Task: estimate the r2SCAN+rVV10 result for NO on chlorine-terminated monoclinic HfO2(-111) with terminal and bridging Cl densities of 2.3 and 6.9 per nm² (adsorbed without dissociation, 0.76/nm²).
Answer: net Bader charge of the adsorbate 0.01 e, adsorption-induced vacuum level shift -0.08 eV and adsorbate spin magnetic moment from Hirshfeld partitioning (absolute value) 0.96 μ_B

Task: estimate the r2SCAN+rVV10 result for adsorbed MoO2Cl2 on Ge(111):H with every surface Ge site bearing one H (adsorbed without dissociation, 0.80/nm²).
Answer: net Bader charge of the adsorbate -0.05 e and adsorption-induced vacuum level shift 0.25 eV

Q: What does rev-vdW-DF2 give for N2H4 adsorbed on Ir(111) precovered with 2.9 CH2CHCH2 per nm² (1.03 nm² cell)?
A: The net Bader charge of the adsorbate is 0.21 e, the work-function difference between the surface with and without the adsorbate is 0.11 eV and the highest unscaled harmonic adsorbate frequency ω_max is 3385 cm^-1.

Q: What does rev-vdW-DF2 give for AlCl3 adsorbed on Al/Co-terminated CoAl(110) precovered with 6.6 CO per nm² (0.91 nm² cell) (remark: the layer rearranges into a higher form than its reference, and a lower one may exist)?
A: The net Bader charge of the adsorbate is -0.10 e, the work-function difference between the surface with and without the adsorbate is 0.28 eV and the highest unscaled harmonic adsorbate frequency ω_max is 505 cm^-1.

Task: estimate the rev-vdW-DF2 result for N2O on the (0001) surface of ruthenium precovered with 2.9 CH2CHCH2 species per nm² (surface cell area 1.02 nm²).
Answer: net Bader charge of the adsorbate -1.27 e, work-function difference between the surface with and without the adsorbate 0.39 eV and highest unscaled harmonic adsorbate frequency ω_max 876 cm^-1

Task: estimate the rev-vdW-DF2 result for CH3CH2CH2 adsorbate on the Si-terminated (021) surface of ZrSi2 (axis setting c < a < b).
Answer: net Bader charge of the adsorbate -0.66 e, Δφ on adsorption at 0.92 nm² per adsorbate -0.49 eV and highest unscaled harmonic adsorbate frequency ω_max 3009 cm^-1

Q: What does r2SCAN+rVV10 give for EtOH adsorbed on fluorinated bixbyite In2O3(111), with 10.1 F per nm² (coverage 0.56 per nm², intact) (remark: one of several forms of this termination; a bond of the surface opens)?
A: The net Bader charge of the adsorbate is 0.09 e and the adsorption-induced vacuum level shift is -0.53 eV.

Task: estimate the rev-vdW-DF2 result for CH3N(CH2)CH2 on Al-terminated Ni2Al3(10-11).
Answer: net Bader charge of the adsorbate -1.53 e, Δφ on adsorption at 1.21 nm² per adsorbate -0.36 eV and highest unscaled harmonic adsorbate frequency ω_max 3013 cm^-1